{"compound": "triclinic Ca5Ge3O11", "space_group": "P-1, No. 2", "system": "antisite Ca on the Ge sublattice, site 2i at 0.45 0.43 0.27", "method": "hybrid DFT (HSE06)", "transition level above valence band (-1/-2) [eV]": 2.29, "transition level below conduction band (-1/-2) [eV]": 2.90}